At the HSE06 level, Ca on Ga's site next to In on Ga's site in wurtzite GaN (P63mc) (charge +1, spin 1, about Cs symmetry, nucleus: Ga with 4 N at 1.93 to 1.95 Å, 4.67 Å from the atom with the most spin, mean of 2 alike) (remark: the sign means little, as η is near 1) shows a ⁶⁹Ga quadrupole coupling constant of 5.07 MHz and an EFG asymmetry (Vxx − Vyy)/Vzz of 0.96.